First-principles data

## SnSi3 [P3m1], (11-20) surface, 6.0 Å film, hydrogen-capped
DFT-PBEsol results
ionization potential: 5.10 eV

## Sn1 Te1 [R-3m], two-dimensional (2D) nanosheet, 3-layer stack
DFT (LDA) results
electron affinity: 4.19 eV
measured: Sn1 Te1 (cubic, Fm-3m): electron affinity = 4.5 eV (298 K)

## Bi1 In1, film, in (100) orientation,, ~10 Å thick, outermost Bi replaced by As
DFT-PBEsol results
density of states within about 0.2 eV of the Fermi level: 0.286 states/eV per atom

## C2 Mo1 Si1 [P3m1]
DFT-PBEsol results
density of states within about 0.4 eV of the Fermi level: 0.480 states/eV per atom

## ordered W0.4Mo0.6C [P-6m2], point defect V_W⁰, 40-atom supercell, referenced to the pure elements
PET-OMat-S (machine-learned potential) results
formation energy: 5.62 eV

## ordered Mg0.25Hg0.75Se0.125S0.125Te0.75 [R3m]
MACE-MPA-0 (machine-learned potential) results
formation energy: -0.37 eV/atom

## Sr4SeS3 [Pm-3m]
PET-OMat-S+D3(BJ) (machine-learned potential) results
shear modulus (Hill average): 33.17 GPa
Young's modulus (Hill average): 81.74 GPa
highest zone-centre vibration of the computed cell: 205.6 cm⁻¹
energy of mixing from SrSe and SrS in the Fm-3m structure: 11.31 meV/atom
Poisson's ratio (Hill average): 0.232
longitudinal speed of sound in a polycrystal: 4.911 km/s

## (001)-oriented ordered Si0.5Ge0.5 surface [C2/m], d_slab = 20.1 Å, hydrogen termination
SevenNet-l3i5 (machine-learned potential) results
surface energy relative to the bulk and H2 molecules: 0.482 J/m²

## (100)-oriented Ga1 In2 P3 surface [I-4m2], film thickness 8.1 Å
DFT-PBEsol results
ionization potential: 5.19 eV

## ordered Sn0.25Ge0.625Si0.125 [P3m1], point defect As_Sn (next to 3 Ge and 1 Si), 1 of 8 replaced
DFT-r2SCAN results
computed gap between filled and empty levels: 0.000 eV

## Cl1 Mg4 O5 Zn2 [P3m1], two solute atoms far from each other
SCAN results
remark: doubtful: it includes the strain energy of another functional's geometry
interaction energy of the pair (negative for attraction): 0.414 eV

## Ru1 S2 [Pnnm], point defect Co_Ru, 1 of 8 replaced
DFT-PBE results
net spin moment of the cell: 0.987 μB
largest spin moment on one atom: 0.833 μB

## ordered W0.5Mo0.5Se1.5Te0.5 [P3m1], point defect I_Te (next to 3 Mo), 1 of 6 replaced
PBE+D3(BJ) results
computed widest gap near the Fermi level: 0.269 eV
computed gap between filled and empty levels: 0.000 eV

## rock-salt ScN [Fm-3m], vanadium dopant on a Sc site, 1 of 16 replaced
DFT-PBE results
remark: doubtful
density of states within about 0.4 eV of the Fermi level: 0.151 states/eV per atom
spin polarisation near the Fermi level: 51.14 %

## C1 Ge2 O2 [I-4m2]
PBE0@PBE results
computed band gap: 3.57 eV

## Co3 Ge2 Si1 Ti3 [P-6]
DFT-PBEsol results
density of states within about 0.4 eV of the Fermi level: 0.744 states/eV per atom